First-principles data

Crystal	Space group	Case	Functional	Seebeck coefficient α at 600 K for 10¹⁹ cm⁻³ electron doping with relaxation time τ ∝ 1/DOS [uV/K]	Thermopower at 600 K for 10¹⁹ cm⁻³ hole doping with a scattering rate proportional to the density of states [uV/K]
K3Au3Sb2	R-3m	temperature: 600, doping: 19	scattering in proportion to the density of states in r2SCAN with spin-orbit coupling	-220	237
K3Au3P2	R-3m	temperature: 600, doping: 19	scattering in proportion to the density of states in r2SCAN	-267	421
AgScTe2	R-3m	temperature: 600, bands: hse06, doping: 19	Boltzmann transport with scattering in proportion to the density of states (r2SCAN's bands fitted to HSE06's, with spin-orbit coupling)	-388	157
Rb2AuBi	Cmcm	temperature: 600, doping: 19	scattering in proportion to the density of states in r2SCAN	-172	490